Within r2SCAN+rVV10, WMoSi4N8 [P-6m2] is found to have a magnetization M of 0.00 Bohr magnetons per atom.
Os2ThB3 [Cmmm, No. 65] was studied in r2SCAN meta-GGA, where its magnetization M equals 0.00 Bohr magnetons per atom.
Within r2SCAN meta-GGA, CdPt2CaNa [Imm2, No. 44] is found to have a magnetization M of 0.00 Bohr magnetons per atom.
Co3Pa3Sb4 [I-43d, No. 220] was studied in r2SCAN+rVV10, where its magnetization M equals 0.00 Bohr magnetons per atom.
ThMg4As4 [P-3m1] was studied in r2SCAN+rVV10, where its magnetization M equals 0.00 Bohr magnetons per atom.
Cs3RbCd2O4 [P21] was studied in r2SCAN meta-GGA, where its magnetization M equals 0.00 Bohr magnetons per atom.
Within r2SCAN meta-GGA, Be2FeTiGe [I4/mmm, No. 139] is found to have a magnetization M of 0.48 Bohr magnetons per atom.
PtKCsAs2 [Cmcm, No. 63] was studied in r2SCAN meta-GGA, where its magnetization M equals 0.00 Bohr magnetons per atom.
Eu3P2O8 [P-3, No. 147] was studied in r2SCAN+rVV10 (remark: the magnetic order is undecided), where its magnetization M equals 1.62 Bohr magnetons per atom.
Within r2SCAN+rVV10, Cs2UI4Br2 [I4/mmm] is found to have a magnetization M of 0.00 Bohr magnetons per atom.
Sn2P2Se6 [R-3, No. 148] was studied in optB86b-vdW, where its magnetization M equals 0.00 Bohr magnetons per atom.
Th2OCl [P4/nmm, No. 129] was studied in r2SCAN+rVV10, where its magnetization M equals 0.00 Bohr magnetons per atom.
CoMg3O4 [Pm-3m, No. 221] was studied in r2SCAN+U, where its magnetization M equals 0.00 Bohr magnetons per atom.
Within r2SCAN meta-GGA, BeCaPN3 [Pna21, No. 33] is found to have a magnetization M of 0.00 Bohr magnetons per atom.
Ba2La2Cu4O9 [P4mm] was studied in r2SCAN meta-GGA, where its magnetization M equals 0.00 Bohr magnetons per atom.
Within HSE06 hybrid DFT, CrCaO2 [P4/mmm, No. 123] is found to have a magnetization M of 0.00 Bohr magnetons per atom.
SiNH5I2 [Pmn21, No. 31] was studied in PBE+D3, where its magnetization M equals 0.00 Bohr magnetons per atom.
MnVO4·H2O [C2/c] was studied in r2SCAN meta-GGA, where its magnetization M equals 0.00 Bohr magnetons per atom.
Pd2W3Ta11Se2 [P4mm, No. 99] was studied in r2SCAN+rVV10, where its magnetization M equals 0.00 Bohr magnetons per atom.
ReWB8 [P-6m2, No. 187] was studied in r2SCAN meta-GGA, where its magnetization M equals 0.00 Bohr magnetons per atom.
Cr2Al2Bi2O9 [Pbam, No. 55] was studied in r2SCAN meta-GGA, where its magnetization M equals 0.00 Bohr magnetons per atom.
Within r2SCAN meta-GGA, CoNa2H5 [Fmm2, No. 42] is found to have a magnetization M of 0.00 Bohr magnetons per atom.
Within r2SCAN meta-GGA, Be2NH [Pna21, No. 33] is found to have a magnetization M of 0.00 Bohr magnetons per atom.
Within r2SCAN+rVV10, Sr2Zn2Sb3As [I4mm] is found to have a magnetization M of 0.00 Bohr magnetons per atom.